DFT results

| Formula | Symmetry | Case | Functional | Calculated surface bandgap E_g [eV] |
|---|---|---|---|---|
| orthorhombic YGaN2 | Pna2_1, #33 | face: (1 0 0) | a search for surface states (r2SCAN) | 1.98 |
| monoclinic SrSiN2 | P2_1/c, #14 | face: (0 1 0) | a search for surface states (r2SCAN) | 2.60 |
| trigonal SrMg2As2 | P-3m1, #164 | face: (1 1 0) | a search for surface states (r2SCAN) | 1.72 |
| chalcopyrite CuGaS2 | I-42d, #122 | face: (1 1 0), atoms: as cut | a search for surface states (r2SCAN) | 0.48 |